{"compound": "rhombohedral Ag6SeF12", "space_group": "R-3", "method": "DFT (r2SCAN)", "logarithmic volume derivative of the magnetic moment": 0.03, "incompressibility K [GPa]": 61.6}
{"compound": "Sr2MnGeSe5", "space_group": "Cmc21", "method": "r²SCAN+rVV10", "logarithmic volume derivative of the magnetic moment": 0.07, "incompressibility K [GPa]": 42.3}
{"compound": "tetragonal Cu2MnGaSe4", "space_group": "I-42m", "method": "DFT (r2SCAN)", "logarithmic volume derivative of the magnetic moment": 0.49, "incompressibility K [GPa]": 65.2}
{"compound": "orthorhombic MgTi2", "space_group": "Cmcm", "method": "DFT (r2SCAN)", "logarithmic volume derivative of the magnetic moment": 2.07, "incompressibility K [GPa]": 76.8}